DFT results

Task: estimate the DFT (PBEsol) result for the indium aluminum zinc oxide InAlZnO4 (R3m, No. 160).
Answer: conduction-band effective mass 0.25 mₑ